[SevenNet-l3i5 (machine-learned potential)] ordered In₀.₅AlGa₀.₅O₃ in No. 146: Debye temperature derived from elastic moduli = 648.7 K
[SevenNet-0 (machine-learned potential)] Al₄NiAg₃ in No. 166: Debye temperature derived from elastic moduli = 275.5 K
[PBEsol] ordered In₀.₂₅Ga₀.₇₅P₀.₅Sb₀.₅ in No. 42 (remark: doubtful): Debye temperature derived from elastic moduli = 288.0 K
[r2SCAN] In2GaAlSb4 in Pmm2: Debye temperature derived from elastic moduli = 236.0 K
[MACE-MPA-0 (machine-learned potential)] ordered Rb₀.₅K₀.₅LaMg₂O₄ in No. 139: Debye temperature derived from elastic moduli = 415.8 K
[SevenNet-l3i5 (machine-learned potential)] SnSi₂Ge₃ in No. 44: Debye temperature derived from elastic moduli = 294.1 K
[SevenNet-l3i5 (machine-learned potential)] W₂Pt₄NiSi₅ in No. 6: Debye temperature derived from elastic moduli = 249.3 K
[PET-MAD-S 1.6 (machine-learned potential)] ordered Cd₀.₇₅Zn₀.₂₅S₀.₅Te₀.₅ in No. 35: Debye temperature derived from elastic moduli = 199.8 K
[SevenNet-l3i5 (machine-learned potential)] MgCdO2 in P4/mmm: Debye temperature derived from elastic moduli = 468.0 K
[MACE-MPA-0 (machine-learned potential)] LiAgTa₂O₆ in No. 155: Debye temperature derived from elastic moduli = 460.9 K
[EAM (force field)] CoAu in No. 123: Debye temperature derived from elastic moduli = 249.8 K
[PBEsol] HfMoFe₂Sb₂ in No. 160: Debye temperature derived from elastic moduli = 370.0 K
[MACE-MPA-0 (machine-learned potential)] Sr₂ZrRuO₆ in No. 12: Debye temperature derived from elastic moduli = 460.4 K
[PBEsol] ordered K₀.₅Na₀.₅H in No. 123: Debye temperature derived from elastic moduli = 384.2 K
[PBEsol] Ge2SeTe in Cm: Debye temperature derived from elastic moduli = 270.6 K
[PBEsol] Ag₂Nb₂N₃F₃ in No. 5: Debye temperature derived from elastic moduli = 256.2 K
[MACE-MPA-0 (machine-learned potential)] ordered Ga₀.₄Al₀.₆P₀.₄As₀.₆ in No. 8: Debye temperature derived from elastic moduli = 380.6 K
[PBE] Ag3In2BiO6 in C2/m: Debye temperature derived from elastic moduli = 234.9 K
[SevenNet-l3i5 (machine-learned potential)] ordered Na₀.₅Li₀.₅BO₂ in No. 7: Debye temperature derived from elastic moduli = 484.2 K
[PET-OMAD-S (machine-learned potential)] ordered In₂.₅Al₀.₅NSb₂ in No. 6: Debye temperature derived from elastic moduli = 209.3 K
[LDA] SnPbGe2Se4 in P4/mmm: Debye temperature derived from elastic moduli = 276.2 K
[PET-OMAD-S (machine-learned potential)] ordered Sn₀.₂₅Si₀.₇₅ in No. 42: Debye temperature derived from elastic moduli = 336.4 K
[MACE-MPA-0 (machine-learned potential)] SnSi₂S₆ in No. 5: Debye temperature derived from elastic moduli = 259.6 K
[PET-OMAD-S (machine-learned potential)] Ag₃NbTeS₃ in No. 160: Debye temperature derived from elastic moduli = 183.4 K
[PBE] Ta2NbCN2 in Amm2: Debye temperature derived from elastic moduli = 550.3 K
[PBEsol] ordered PbTe₀.₂₅S₀.₂₅Se₀.₅ in No. 139: Debye temperature derived from elastic moduli = 201.4 K
[PET-MAD-S 1.6 (machine-learned potential)] LiInW₂O₆ in No. 225: Debye temperature derived from elastic moduli = 510.4 K
[PBEsol] ordered Ta₀.₅Nb₀.₅N in No. 187: Debye temperature derived from elastic moduli = 651.5 K
[PBE] ordered CdSe₀.₅S₀.₅ in No. 115: Debye temperature derived from elastic moduli = 199.5 K
[PET-MAD-S 1.6 (machine-learned potential)] Pt₃Au in No. 221: Debye temperature derived from elastic moduli = 192.9 K
[r2SCAN] ordered Mg₀.₅Zn₀.₅In₂O₄ in No. 216: Debye temperature derived from elastic moduli = 456.5 K
[Stillinger-Weber (force field)] Cd4Te3S in P-43m: Debye temperature derived from elastic moduli = 212.4 K